First-principles data

At the transition-state theory on HSE06-D3(BJ)//r2SCAN+rVV10 level, tetraisopropoxohafnium adsorbed on a-HfO2 with a surface OH coverage of 6.7 per nm² (2.39 nm² cell) (remark: not checked against measurements; one patch of a glass that a learned potential made) shows an Arrhenius activation energy Ea,des for desorption of the intact molecule, T = 250 °C of 3.44 eV, a decadic logarithm of the molecular desorption rate constant in s⁻¹ at 150 °C of -17.6, a decadic logarithm of the molecular desorption rate constant in s⁻¹ at 250 °C of -9.7, a decadic logarithm of the molecular desorption rate constant in s⁻¹ at 350 °C of -4.4 and a decadic logarithm of the molecular desorption rate constant in s⁻¹ at 450 °C of -0.6.
At the transition-state theory on rev-vdW-DF2//r2SCAN+rVV10 level, the reaction Ru(tmm)(CO)3 → Ru(tmm)(CO)2* + CO* (Ru(tmm)(CO)3 = tricarbonyl(trimethylenemethane)ruthenium) at a full inhibitor layer of diethyl sulfide (bound by Et2S → C2H5S* + C2H5*; 2.2 per nm²), less one molecule per cell, on clean TiN(100) (1.78 nm² cell, gas at 10 Pa) (remark: not checked against measurements; from a constrained structure, not a true saddle; with estimated vibrations) shows an Arrhenius activation energy referenced to the adsorbed state at 250 °C of 0.64 eV, a log10 of the forward rate constant from the adsorbed state (s⁻¹) at 250 °C of 6.9, a log10 of the backward rate constant (s⁻¹) at 250 °C of 7.4 and a log10 of the forward turnover frequency in s⁻¹ at 250 °C, neglecting the reverse reaction of 0.5.